When orthorhombic GaNO$_2$Zn$_2$ in Cmc2$_1$, no. 36 is calculated with DFT-HSE06, the a is 9.638 Å, the b is 5.608 Å, the lattice parameter c is 5.235 Å, the density ρ is 5.785 g/cm³, the mean nearest-neighbour (NN) spacing is 1.921 Å and the closest atom–atom distance is 1.890 Å. We ran DFT (LDA) on the Zr$_{Ca}$ defect in hexagonal CaS$_2$Y in P6$_3$/mmc, no. 194 (1 in 8) (remark: doubtful: the average over energy may be far from the value at the Fermi level itself, and can even change the other way) and found that its electronic DOS in a window of about ±0.4 eV centered on the Fermi energy is 0.371 states/eV per atom. When P substituting for S (site 3 of 4) in BaAl4S7 in Pmn21 (1 in 14) is calculated with DFT-PBEsol, the total spin moment m$_s$ of the cell is 1 μ_B and the highest spin moment of any atom is 0.371 μ_B. When MgZnO2 in C222 is calculated with DFT-HSE06, the a is 4.539 Å, the b is 13.76 Å and the lattice parameter c is 4.563 Å. We ran r2SCAN+rVV10 on the neutral Vac$_{C}$ defect (site 3 of 5) in rhombohedral C$_5$Ta$_2$V$_2$W in R3m, no. 160 (40-atom cell, from the pure elements) (remark: doubtful: the cells may differ in a second way, such as a distortion that only some of them made, so their differences needn't come from the stated change) and found that its defect formation enthalpy ΔH$_f$ is 0.32 eV. We ran r2SCAN-L on L12 Fe$_3$Ga and found that its net magnetic moment μ is 1.76 Bohr magnetons per atom. When the Au$_{V}$ defect in cubic Mg$_2$O$_4$V in Fd$\bar{3}$m, no. 227 (1 in 4) is calculated with DFT-r2SCAN (remark: doubtful), the near-E$_F$ spin polarization is 32.16 % and the total spin moment m$_s$ of the cell is 2.402 μ_B. When triclinic AuF$_{12}$Sb$_2$ in P$\bar{1}$, no. 2 is calculated with HSE06+D3(BJ) (remark: doubtful: the average over energy may be far from the value at the Fermi level itself, and can even change the other way), the electronic DOS in a window of about ±0.4 eV centered on the Fermi energy is 0.169 states/eV per atom. We ran DFT (LDA) on the neutral V$_{As}$ defect (site 1 of 2) in monoclinic AsLi in P2$_1$/c, no. 14 (32-atom cell, Li-rich) (remark: doubtful: it includes the strain energy of another functional's geometry) and found that its defect formation enthalpy ΔH$_f$ is 0.23 eV. When the P$_{Se}$ defect in orthorhombic Hg$_4$SeTe$_3$ in Pmn2$_1$, no. 31 (1 in 4) is calculated with DFT (LDA) (remark: doubtful: it includes the strain energy of another functional's geometry), the ΔE$_{sub}$ is 0.94 eV. When a rhombohedral F$_6$KPt(11$\bar{2}$0) slab in R$\bar{3}$m, no. 166 (7.6 Å film) is calculated with SOGGA, the electronic DOS in a window of about ±0.2 eV centered on the Fermi energy is 1.576 states/eV per atom. When NbAu in Cmme is calculated with DFT-HSE06 (remark: doubtful: it includes the strain energy of another functional's geometry), the enthalpy of formation is -0.12 eV atom⁻¹.